First-principles data

* C6H6CuN8O4 (P21/c), (10-2) surface, ending in half a plane of H over half a plane of H and CH: r2SCAN+rVV10 site-projected magnetic moment of the outermost Cu atoms 0.66 Bohr magnetons